Ga₂MgSe₄ (No. 82) | r2SCAN+rVV10 | second-order elastic constant C11: 57.8 GPa | second-order elastic constant C12: 25.6 GPa | second-order elastic constant C13: 35.1 GPa | second-order elastic constant C33: 58.2 GPa | second-order elastic constant C44: 33.6 GPa | second-order elastic constant C66: 26.8 GPa